c-In₂O₃, substitutional Ga on the In site paired with substitutional N on the O site, charge +3, spin 1, on the In site with 6 O at a mean 2.19 Å, about C1 symmetry, nucleus: In with 6 O at 2.09 to 2.44 Å, 3.3 Å from the atom with the most spin by r2SCAN on HSE06 geometries (remark: the ground state is unsure; the isotropic part lacks core polarization) => ¹¹⁵In isotropic hyperfine constant 18.6 MHz, b(¹¹⁵In) (A∥ = a + 2b) 3.19 MHz
zinc-blende InP, P-on-In antisite defect, charge +1, spin 1/2, about C3v symmetry, nucleus: In with 4 P at 2.54 to 2.65 Å, 4.8 Å from the atom with the most spin, mean of 6 alike by DD-PBE0 on HSE06 geometries (remark: its structure isn't quite that of the measured centre; the isotropic part lacks core polarization) => ¹¹⁵In isotropic hyperfine constant -11.9 MHz, b(¹¹⁵In) (A∥ = a + 2b) -0.82 MHz